Within mBJ, AlCsSiO4 (P6_3) (remark: doubtful) is found to have a hole mass (harmonic mean over directions) of 2.181 m_e.
GeBi4Te7 (P-3m1) (pressurized to 2 GPa) was studied in rev-vdW-DF2, where its hole mass (harmonic mean over directions) equals 0.051 m_e.
Within PBEsol+D3(BJ), γ-copper(I) iodide is found to have a hole mass (harmonic mean over directions) of 0.368 m_e. Measurements on it find a hole mass of 1.4 m_e (from emission band temperature shift, exciton-electron collision emission).
Within DFT-LDA, ordered In0.25Ga0.375Al0.375N (Pm) is found to have a hole mass (harmonic mean over directions) of 0.606 m_e.
ScB5N6 (R32) was studied in PBE+D3(BJ) (remark: doubtful), where its hole mass (harmonic mean over directions) equals 2.703 m_e.
Ca3ZrHf2O9 (P4/mmm) was studied in DFT (PBEsol), where its hole mass (harmonic mean over directions) equals 1.284 m_e.
Within PBE+U, ordered Hf0.25Ti0.75O2 (Cmmm) ((100) in-plane biaxial strain of +3%, no out-of-plane cell relaxation) is found to have a hole mass (harmonic mean over directions) of 2.207 m_e.
SnSi5C6 (P3m1) (-2.4% biaxial strain in the (0001) plane) was studied in GFN1-xTB (tight binding), where its hole mass (harmonic mean over directions) equals 1.178 m_e, its energy relative to the unstrained cell equals 21.47 meV/atom and its mean in-plane stress, positive in tension equals -12.82 GPa.
Ta2O5 (Pmmn) (-1% biaxial strain in the (010) plane) was studied in DFT (PBE), where its hole mass (harmonic mean over directions) equals 2.198 m_e, its energy relative to the unstrained cell equals 3.208 meV/atom and its mean in-plane stress, positive in tension equals -3.856 GPa.
MoSeS (P-6m2) (+1.5% biaxial strain in the (0001) plane, other dimensions held) was studied in PBE+D3(BJ), where its hole mass (harmonic mean over directions) equals 0.796 m_e, its energy relative to the unstrained cell equals 6.018 meV/atom and its mean in-plane stress, positive in tension equals 3.596 GPa.
Within r2SCAN meta-GGA, a two-dimensional (2D) nanosheet of ordered In0.5Ga0.5Se (biaxial in-plane strain ε = +0.75%) is found to have a hole mass (harmonic mean over directions) of 3.052 m_e, an energy relative to the unstrained cell of 0.846 meV/atom and a mean in-plane stress, positive in tension of 0.622 N/m.
Within PBE+D3(BJ), AlGaInP3 (Imm2) ((001) in-plane biaxial strain of +3%, no out-of-plane cell relaxation) is found to have a hole mass (harmonic mean over directions) of 0.201 m_e.
Within rSCAN, a sheet of SnCdS2 (on the lattice of SnCdSe2) is found to have a hole mass (harmonic mean over directions) of 0.672 m_e.
Within PBE+D3, Ga3AlO6 (Cm) (remark: doubtful: the differences between the cells may be largely numerical noise or rounding) is found to have a hole mass (harmonic mean over directions) of 3.211 m_e.
ordered Na0.5Li0.5Ta0.5Nb0.5O3 (C2) was studied in WC, where its hole mass (harmonic mean over directions) equals 2.008 m_e.
Within DFT (PBEsol), NaAs (P212121) (at 3 GPa) is found to have a hole mass (harmonic mean over directions) of 0.591 m_e.
monoclinic tungsten trioxide (P2_1/c) ([100]–[010] shear strain: +1.8%) was studied in DFT (PBE) (remark: doubtful: the cell may not be fully relaxed), where its hole mass (harmonic mean over directions) equals 1.690 m_e, its energy relative to the unstrained cell equals 0.913 meV/atom and its shear stress equals 1.111 GPa.
Within DFT (PBE), Sn2PbBaO6 (Amm2) is found to have a hole mass (harmonic mean over directions) of 1.415 m_e.
KInP2O7 (C2) was studied in r2SCAN meta-GGA (remark: doubtful), where its hole mass (harmonic mean over directions) equals 4.848 m_e.
LaLiSb2O7 (I-4m2) was studied in DFT (PBEsol), where its hole mass (harmonic mean over directions) equals 4.519 m_e.
spinel Sn3N4 (Fd-3m) was studied in revTPSS (remark: doubtful), where its hole mass (harmonic mean over directions) equals 0.801 m_e.
Within r2SCAN meta-GGA, AlY2BN4 (Cm) (pressurized to 2.5 GPa) is found to have a hole mass (harmonic mean over directions) of 1.839 m_e.
AlGaInAs3 (Cm) (ε_[001] = +0.5%, uniaxial) was studied in DFT (PBEsol), where its hole mass (harmonic mean over directions) equals 0.089 m_e, its energy relative to the unstrained cell equals 0.114 meV/atom and its uniaxial stress, positive in tension equals 0.327 GPa.
Within r2SCAN meta-GGA, RbH8InN4 (P4/n) (remark: doubtful) is found to have a hole mass (harmonic mean over directions) of 3.382 m_e.